Q: What does HSE12 give for manganese on the iron site in FeFr₃F₆ (Fm3̄m) (1/4 substitution)?
A: The net spin magnetic moment per cell is 19 μ_B and the largest local magnetic moment (spin contribution) is 4.394 μ_B.

Task: estimate the r²SCAN result for Co substituting for Ni in PtNiCu2 (I4/mmm) (1 in 8) (remark: doubtful: the cells may be in different spin or electronic states, so their differences needn't come from the stated change).
Answer: energy of substitution 0.04 eV

Q: What does r²SCAN give for a neutral Cl interstitial in Cd3AsCl2Br (Pm) (28-atom cell, from the pure elements)?
A: The E_f is -0.71 eV.

Task: estimate the HSE06 result for PtSrTeO₆ (P312).
Answer: a 5.209 Å, unit cell dimension c 5.414 Å, density 6.607 g/cm³, ⟨dNN⟩ 2.007 Å and shortest interatomic contact 1.934 Å

Task: estimate the SOGGA result for titanium on the niobium site (12-fold site) in Nb₂B₃ (C2/c) (1/20 substitution).
Answer: average DOS within approximately ±0.4 eV of the Fermi level 0.285 states/eV per atom

Task: estimate the PET-MAD-S 1.6 (machine-learned potential) result for SnIrSe (P2₁/c).
Answer: lowest q = 0 optical phonon frequency ν_opt (minus sign if imaginary) 77.92 cm-1

Task: estimate the r²SCAN+D4 result for a neutral missing nitrogen atom (next to 1 Al and 3 Ga) in Al₃Ga₄N₃P₄ (Cm) (42-atom simulation cell) (remark: doubtful).
Answer: net spin magnetic moment per cell 0.093 μ_B and largest local magnetic moment (spin contribution) 0.013 μ_B

Q: What does LDA give for a neutral Ga interstitial in CsSnGaF6 (P1) (27-atom cell, from the pure elements) (remark: doubtful: it includes the strain energy of another functional's geometry)?
A: The E_f is 1.69 eV.